{"formula": "LiZnN", "sg": "P4_2/mmc, no. 131", "xc": "PET-MAD-S 1.6 (machine-learned potential)", "energy relative to the F-43m order [meV/atom]": 98.29}
{"formula": "NaAgO", "sg": "P4/nmm, no. 129", "xc": "PBEsol", "energy relative to the F-43m order [meV/atom]": -35.60}
{"formula": "ScAuGe", "sg": "P4222", "xc": "WC", "remark": "doubtful: it includes the strain energy of another functional's geometry", "energy relative to the F-43m order [meV/atom]": 417.1}
{"formula": "BaSrHfTiO6", "sg": "P4/nmm, no. 129", "xc": "PBE", "energy relative to the F-43m order [meV/atom]": 8.914}